According to r2SCAN+rVV10, a shorted capacitor of polar (Pca21) Hf0.5Zr0.5O2 (111) between Ru(0001) electrodes (6 cation planes thick, ordered alloy, hcp Ru strained to fit the film, abrupt single-domain model, polarization counted from cubic fluorite, with Zn in place of all the outermost cations and 1 O removed for each outermost cation at its top interface, polarized toward the top interface) (remark: not checked against measurements) has an out-of-plane zero-field polarization of the structure at the film center, relative to cubic fluorite of 40.8 μC/cm², a mid-film electric displacement of 43.2 μC/cm², a mid-film ε⊥ (vs. bulk clamped to the film's in-plane lattice) of 0.0 % and an average out-of-plane polar off-centering of cations relative to anions in the bulk of 0.17 Å.